Computed values

Calculations on an O atom (bonded to 3 Ga; 3.72 Å from the defect) at interstitial H (charge +1; as a hydroxyl; nearest metals Ga at 2.4 Å, Ga at 2.6 Å, In at 2.7 Å, Ga at 2.8 Å and Ga at 3.0 Å) in a-In–Ga–Zn–O with cation ratio In:Ga:Zn = 2:3:1 with r2SCAN (remark: not checked against measurements; a learned potential made the glass; without the cell's charged background, about 0.2 eV higher per unit of positive charge; with the core hole its sign may differ) yield an O 1s binding energy shift in the initial-state approximation, relative to the O mean in the pristine film of 0.24 eV and an initial-state O 1s core-level shift (CLS) from the same atom's binding energy in the pristine structure of 0.07 eV.
Calculations on an O atom (bonded to 1 In, 1 Ga and 1 Zn; 2.90 Å from the defect) at an O vacancy holding one H (charge -1; as H on metal; the missing O was bonded to 1 In, 1 Ga and 2 Zn; nearest metals Zn at 1.9 Å, Zn at 2.0 Å, Ga at 2.0 Å, In at 2.2 Å and Zn at 2.8 Å) in a-In–Ga–Zn–O with cation ratio In:Ga:Zn = 1:3:6 with r2SCAN (remark: not checked against measurements; a learned potential made the glass; it may ionize in a larger cell; metals trap two of the electrons, and in HSE06 such forms are almost never as stable as charge +1; without the cell's charged background, about 0.2 eV higher per unit of positive charge; with the core hole its sign may differ) yield an O 1s binding energy shift in the initial-state approximation, relative to the O mean in the pristine film of -0.54 eV and an initial-state O 1s core-level shift (CLS) from the same atom's binding energy in the pristine structure of -0.21 eV.
Calculations on an O atom (bonded to 1 In and 3 Zn; 3.53 Å from the defect) at interstitial H (charge -1; as H on metal; nearest metals Zn at 1.6 Å, In at 1.9 Å, Zn at 2.7 Å, Zn at 3.0 Å and Zn at 3.1 Å) in a-In-Zn-O (cation ratio In:Zn = 1:3) with r2SCAN (remark: not checked against measurements; a learned potential made the glass; usually not the lowest form at this charge; without the cell's charged background, about 0.2 eV higher per unit of positive charge; with the core hole its sign may differ) yield an O 1s binding energy shift in the initial-state approximation, relative to the O mean in the pristine film of 0.21 eV and an initial-state O 1s core-level shift (CLS) from the same atom's binding energy in the pristine structure of 0.17 eV.
With r2SCAN, we obtain for an O atom (bonded to 1 In and 3 Zn; 3.47 Å from the defect) (the higher in shift of 2 such) at an O vacancy with one H 4.2 Å away (charge -1; as H on metal; the missing O was bonded to 2 In and 2 Zn; the metals nearest to the vacant site are In at 1.6 Å, Zn at 2.0 Å, Zn at 2.5 Å, In at 3.1 Å and Zn at 3.3 Å) in a-In-Zn-O (cation ratio In:Zn = 1:2) (remark: not checked against measurements; a learned potential made the glass; it may ionize in a larger cell; metals trap two of the electrons, and in HSE06 such forms are almost never as stable as charge +1; without the cell's charged background, about 0.2 eV higher per unit of positive charge; with the core hole its sign may differ) an O 1s binding energy shift in the initial-state approximation, relative to the O mean in the pristine film of 0.27 eV and an initial-state O 1s core-level shift (CLS) from the same atom's binding energy in the pristine structure of 0.01 eV.
With r2SCAN, we obtain for an O atom (bonded to 3 In; 3.44 Å from the defect) at an O vacancy (charge 0; the missing O was bonded to 3 In and 1 Zn; nearest metals In at 1.7 Å, In at 2.2 Å, Zn at 2.3 Å, In at 2.7 Å and Zn at 3.4 Å) in a-In-Zn-O (cation ratio In:Zn = 2:1) (remark: not checked against measurements; a learned potential made the glass; it may ionize in a larger cell; with the core hole its sign may differ) an O 1s binding energy shift in the initial-state approximation, relative to the O mean in the pristine film of -0.41 eV and an initial-state O 1s core-level shift (CLS) from the same atom's binding energy in the pristine structure of -0.18 eV.
Calculations on an O atom (bonded to 3 In and 1 Ga; 2.94 Å from the defect) at an O vacancy holding one H (charge -1; as H on metal; the missing O was bonded to 2 In and 2 Zn; nearest metals Zn at 1.9 Å, In at 2.2 Å, In at 2.3 Å, Zn at 2.3 Å and Zn at 3.0 Å) in a-In–Ga–Zn–O with cation ratio In:Ga:Zn = 3:1:1 with r2SCAN (remark: not checked against measurements; a learned potential made the glass; it may ionize in a larger cell; metals trap two of the electrons, and in HSE06 such forms are almost never as stable as charge +1; without the cell's charged background, about 0.2 eV higher per unit of positive charge; with the core hole its sign may differ) yield an O 1s binding energy shift in the initial-state approximation, relative to the O mean in the pristine film of -0.08 eV and an initial-state O 1s core-level shift (CLS) from the same atom's binding energy in the pristine structure of 0.06 eV.
Calculations on an O atom (bonded to 2 In and 1 Zn; 3.49 Å from the defect) at an O vacancy with one H 3.5 Å away (charge -1; as H on metal; the missing O was bonded to 1 In and 3 Zn; the metals nearest to the vacant site are In at 1.6 Å, In at 1.8 Å, Zn at 2.0 Å, Zn at 3.6 Å and In at 3.9 Å) in amorphous InGaZnO4 (cooled at 270 K/ps) with r2SCAN (remark: not checked against measurements; a learned potential made the glass; metals trap two of the electrons, and in HSE06 such forms are almost never as stable as charge +1; includes a lasting rearrangement of the glass; without the cell's charged background, about 0.2 eV higher per unit of positive charge; with the core hole its sign may differ) yield an O 1s binding energy shift in the initial-state approximation, relative to the O mean in the pristine film of 0.07 eV and an initial-state O 1s core-level shift (CLS) from the same atom's binding energy in the pristine structure of -0.06 eV.
Calculations on an O atom (bonded to 3 Ga; 2.63 Å from the defect) at interstitial H (charge -1; as H on metal; nearest metals Ga at 1.5 Å, Zn at 2.1 Å, Ga at 2.7 Å, Zn at 2.9 Å and Ga at 3.1 Å) in a-Ga-Zn-O (cation ratio Ga:Zn = 1:1) with r2SCAN (remark: not checked against measurements; a learned potential made the glass; usually not the lowest form at this charge; without the cell's charged background, about 0.2 eV higher per unit of positive charge; with the core hole its sign may differ) yield an O 1s binding energy shift in the initial-state approximation, relative to the O mean in the pristine film of -0.35 eV and an initial-state O 1s core-level shift (CLS) from the same atom's binding energy in the pristine structure of -0.67 eV.
Calculations on an O atom (bonded to 1 Ga and 2 Zn; 3.49 Å from the defect) at an O vacancy holding two H (charge 0; as two H on metals; the missing O was bonded to 1 Ga and 3 Zn; nearest metals Ga at 1.8 Å, Zn at 2.1 Å, Zn at 2.2 Å, Zn at 3.1 Å and Zn at 3.2 Å) in a-Ga-Zn-O (cation ratio Ga:Zn = 1:2) with r2SCAN (remark: not checked against measurements; a learned potential made the glass; includes a lasting rearrangement of the glass; with the core hole its sign may differ) yield an O 1s binding energy shift in the initial-state approximation, relative to the O mean in the pristine film of -0.34 eV and an initial-state O 1s core-level shift (CLS) from the same atom's binding energy in the pristine structure of -0.14 eV.
With r2SCAN, we obtain for an O atom (bonded to 2 In and 2 Zn; 2.29 Å from the defect) at an O vacancy with one H 3.6 Å away (charge -1; as H on metal; the missing O was bonded to 2 In and 2 Zn; the metals nearest to the vacant site are In at 1.8 Å, In at 2.1 Å, Zn at 2.3 Å, Zn at 2.4 Å and In at 3.5 Å) in amorphous In-Ga-Zn oxide (In:Ga:Zn = 1:1:4) (remark: not checked against measurements; a learned potential made the glass; it may ionize in a larger cell; metals trap two of the electrons, and in HSE06 such forms are almost never as stable as charge +1; without the cell's charged background, about 0.2 eV higher per unit of positive charge; with the core hole its sign may differ) an O 1s binding energy shift in the initial-state approximation, relative to the O mean in the pristine film of -0.58 eV and an initial-state O 1s core-level shift (CLS) from the same atom's binding energy in the pristine structure of -0.24 eV.
With r2SCAN, we obtain for an O atom (bonded to 4 In; 2.32 Å from the defect) at interstitial H (charge +1; as a hydroxyl; nearest metals In at 2.3 Å, In at 2.5 Å, In at 2.8 Å, In at 2.8 Å and In at 2.8 Å) in amorphous In-Ga oxide (In:Ga = 2:1) (remark: not checked against measurements; a learned potential made the glass; without the cell's charged background, about 0.2 eV higher per unit of positive charge; with the core hole its sign may differ) an O 1s binding energy shift in the initial-state approximation, relative to the O mean in the pristine film of -0.26 eV and an initial-state O 1s core-level shift (CLS) from the same atom's binding energy in the pristine structure of 0.01 eV.
With r2SCAN, we obtain for an O atom (bonded to 3 Ga; 2.87 Å from the defect) at an O vacancy (charge 0; the missing O was bonded to 3 Ga; nearest metals Ga at 1.5 Å, Ga at 1.5 Å, Ga at 3.4 Å, Ga at 3.7 Å and Ga at 3.7 Å) in a-In-Ga-O (cation ratio In:Ga = 1:5) (remark: not checked against measurements; a learned potential made the glass; includes a lasting rearrangement of the glass; with the core hole its sign may differ) an O 1s binding energy shift in the initial-state approximation, relative to the O mean in the pristine film of 0.03 eV and an initial-state O 1s core-level shift (CLS) from the same atom's binding energy in the pristine structure of -0.12 eV.
Calculations on an O atom (bonded to 2 In and 2 Ga; 3.54 Å from the defect) at interstitial H (charge +1; as a hydroxyl; nearest metals Zn at 2.4 Å, Zn at 2.5 Å, In at 2.5 Å, Ga at 2.7 Å and In at 2.7 Å) in a-In–Ga–Zn–O with cation ratio In:Ga:Zn = 2:1:3 with r2SCAN (remark: not checked against measurements; a learned potential made the glass; includes a lasting rearrangement of the glass; without the cell's charged background, about 0.2 eV higher per unit of positive charge; with the core hole its sign may differ) yield an O 1s binding energy shift in the initial-state approximation, relative to the O mean in the pristine film of -0.34 eV and an initial-state O 1s core-level shift (CLS) from the same atom's binding energy in the pristine structure of -0.12 eV.
Calculations on an O atom (bonded to 3 Ga; 3.58 Å from the defect) at interstitial H (charge -1; as a hydroxyl; nearest metals Ga at 2.5 Å, Ga at 2.6 Å, Ga at 2.9 Å, Ga at 3.2 Å and Ga at 3.2 Å) in Ga₂O₃ in the amorphous phase with r2SCAN (remark: not checked against measurements; a learned potential made the glass; it may ionize in a larger cell; metals trap two of the electrons; without the cell's charged background, about 0.2 eV higher per unit of positive charge; with the core hole its sign may differ) yield an O 1s binding energy shift in the initial-state approximation, relative to the O mean in the pristine film of -0.60 eV and an initial-state O 1s core-level shift (CLS) from the same atom's binding energy in the pristine structure of -0.07 eV.
With r2SCAN, we obtain for an O atom (bonded to 1 In and 2 Ga; 3.54 Å from the defect) at an O vacancy (charge 0; the missing O was bonded to 2 In and 1 Ga; nearest metals In at 1.8 Å, Ga at 1.8 Å, In at 2.5 Å, Ga at 3.6 Å and Ga at 3.6 Å) in a-In-Ga-O (cation ratio In:Ga = 1:2) (remark: not checked against measurements; a learned potential made the glass; with the core hole its sign may differ) an O 1s binding energy shift in the initial-state approximation, relative to the O mean in the pristine film of 0.29 eV and an initial-state O 1s core-level shift (CLS) from the same atom's binding energy in the pristine structure of 0.07 eV.
Calculations on an O atom (bonded to 4 In; 3.88 Å from the defect) at an O vacancy holding two H (charge 0; as two H on metals; the missing O was bonded to 3 In; nearest metals In at 2.1 Å, In at 2.2 Å, In at 2.2 Å, In at 3.0 Å and In at 3.4 Å) in amorphous In-Ga-Zn oxide (In:Ga:Zn = 4:1:1) with r2SCAN (remark: not checked against measurements; a learned potential made the glass; with the core hole its sign may differ) yield an O 1s binding energy shift in the initial-state approximation, relative to the O mean in the pristine film of 0.14 eV and an initial-state O 1s core-level shift (CLS) from the same atom's binding energy in the pristine structure of 0.04 eV.